| Formula | Symmetry | System | Functional | Result |
|---|---|---|---|---|
| orthorhombic CdSe (cadmium selenide) | Pmmn | (100) surface, film thickness 8.6 Å | HSE | γ_surf 0.3 J/m² |
| tetragonal CaCu6Si2 | P4/mmm | neutral antisite silicon on the copper sublattice (Si_Cu) (6-fold site), cell size N_atoms = 36 | HSE03 | DOS near E_F (about ±0.4 eV) 0.245 states/eV per atom |